According to r²SCAN with independent particles and r²SCAN's gap, at 589 nm, Na<sub>3</sub>TlF<sub>6</sub> (#146) (gap: own, wavelength: 589, thickness: 500) has a refractive index at 589 nm, if that lies below the direct gap of 1.51 and a birefringence at 589 nm, if that lies below the direct gap of 0.008. At the r²SCAN+rVV10 with independent particles and HSE06's gap, at 589 nm level, SbAs3S6 (Pc) (gap: HSE06, wavelength: 589, thickness: 500) shows a refractive index at 589 nm, if that lies below the direct gap of 2.84 and a birefringence at 589 nm, if that lies below the direct gap of 0.305. According to r²SCAN with independent particles and HSE06's gap, at 589 nm, rhombohedral sodium hexafluoroarsenate (gap: HSE06, wavelength: 589, thickness: 500) has a refractive index at 589 nm, if that lies below the direct gap of 1.37 and a birefringence at 589 nm, if that lies below the direct gap of 0.000. According to r²SCAN+rVV10 with independent particles and G0W0's gap, at 589 nm, TeBr2Cl2 (P2/c) (gap: G0W0, wavelength: 589, thickness: 500) has a refractive index at 589 nm, if that lies below the direct gap of 2.31 and a birefringence at 589 nm, if that lies below the direct gap of 0.303. According to r²SCAN+rVV10 with independent particles and HSE06's gap, at 589 nm, CsScO<sub>2</sub> (#33) (gap: HSE06, wavelength: 589, thickness: 500) has a refractive index at 589 nm, if that lies below the direct gap of 1.83 and a birefringence at 589 nm, if that lies below the direct gap of 0.004. At the r²SCAN with independent particles and HSE06's gap, at 589 nm level, NaZn<sub>3</sub>GaO<sub>5</sub> (#1) (gap: HSE06, wavelength: 589, thickness: 500) shows a refractive index at 589 nm, if that lies below the direct gap of 1.89 and a birefringence at 589 nm, if that lies below the direct gap of 0.005. At the r²SCAN with independent particles and HSE06's gap, at 589 nm level, CaBeB<sub>2</sub>O<sub>5</sub> (#82) (gap: HSE06, wavelength: 589, thickness: 500) shows a refractive index at 589 nm, if that lies below the direct gap of 1.52 and a birefringence at 589 nm, if that lies below the direct gap of 0.018. At the r²SCAN with independent particles and G0W0's gap, at 589 nm level, NaTa(BO3)2 (R-3) (gap: G0W0, wavelength: 589, thickness: 500) shows a refractive index at 589 nm, if that lies below the direct gap of 1.77 and a birefringence at 589 nm, if that lies below the direct gap of 0.108. According to r²SCAN with independent particles and r²SCAN's gap, at 589 nm, Sr<sub>3</sub>WN<sub>4</sub> (#114) (gap: own, wavelength: 589, thickness: 500) has a refractive index at 589 nm, if that lies below the direct gap of 2.59 and a birefringence at 589 nm, if that lies below the direct gap of 0.072. At the r²SCAN with independent particles and HSE06's gap, at 589 nm level, calcium nitride hydride (Ca<sub>2</sub>NH) (#166) (gap: HSE06, wavelength: 589, thickness: 500) shows a refractive index at 589 nm, if that lies below the direct gap of 2.29 and a birefringence at 589 nm, if that lies below the direct gap of 0.104.